Simulation summary

We ran PBEsol on Rb$_{2}$LiCdF$_{6}$ in Fm$\bar{3}$m and found that its E$_{form}$ is -2.36 eV per atom.
We ran PBEsol on W on the Nb site in TaNbCN in R$\bar{3}$m (1/8 substitution) and found that its substitution energy is 1.90 eV.
We ran LDA on CdHg$_{2}$S$_{2}$Se in C2 and found that its calculated maximum gap around the Fermi energy is 0.837 eV and its calculated E$_{gap}$ (HOMO-LUMO) is 0.837 eV.
When a neutral vacant O site (site 3 of 3) in a sheet of MnTeMoO$_{6}$ (36-site supercell) is calculated with r2SCAN+rVV10, the total spin magnetic moment of the cell is 20 μ_B and the maximum local spin moment is 4.335 μ_B.
When MgRhCoSi in F$\bar{4}$3m is calculated with SCAN, the density of states N(E) averaged over approximately E$_{F}$ ± 0.4 eV is 0.405 states/eV per atom.
We ran vdW-DF3-opt1 on a neutral Ru vacancy (site 2 of 3) in TiRu3P2 in Pmc21 (24-atom cell, from the pure elements) (remark: doubtful: it includes the strain energy of another functional's geometry) and found that its formation energy is 1.98 eV.
We ran r2SCAN on NbV$_{2}$Ru$_{6}$Zn$_{3}$ in Immm and found that its E$_{form}$ is -0.30 eV per atom.
When Pd$_{3}$Ag$_{2}$Sn in P2/m is calculated with r2SCAN, the a-axis length is 4.719 Å, the b lattice parameter is 5.997 Å and the lattice parameter c is 7.147 Å.
We ran r2SCAN on Ca on the Sc site in AlB2-type scandium diboride in P6/mmm (1/8 substitution) and found that its density of states N(E) averaged over approximately E$_{F}$ ± 0.4 eV is 0.271 states/eV per atom.
When the (110) surface of ScPdIn$_{2}$ in C2/m (11.2 Å slab) is calculated with HSE06, the calculated bandgap energy is 0.00 eV.
When Ba$_{3}$LaS$_{4}$ in P2/c is calculated with r2SCAN, the density of states N(E) averaged over approximately E$_{F}$ ± 0.4 eV is 0.298 states/eV per atom.
When the (010) surface of IrN2 in P21/c (9.8 Å film) is calculated with TPSS (remark: doubtful: it includes the strain energy of another functional's geometry), the specific surface energy is 2.37 J/m2.
We ran SCAN+rVV10 on a neutral interstitial C atom in MoPt$_{2}$SiGe$_{2}$ in Pmc2$_{1}$ (24-site supercell) and found that its density of states N(E) averaged over approximately E$_{F}$ ± 0.4 eV is 0.266 states/eV per atom.
We ran PBEsol on Ag on the Rh site in full-Heusler Rh$_{2}$NiSn (1/16 substitution) (remark: doubtful: the average over energy may be far from the value at the Fermi level itself, and can even change the other way) and found that its near-E$_{F}$ spin polarization is -36.62 %.
When the (100) surface of ScZrSi in P4/nmm (4.0 Å slab) is calculated with PBEsol, the density of states N(E) averaged over approximately E$_{F}$ ± 0.2 eV is 1.659 states/eV per atom.
We ran HSE06 on V substituting for Ta in GdTaO4 in P2/c (1 in 4) and found that its calculated maximum gap around the Fermi energy is 3.908 eV, its calculated E$_{gap}$ (HOMO-LUMO) is 3.908 eV, its total spin magnetic moment of the cell is 28 μ_B and its maximum local spin moment is 6.939 μ_B.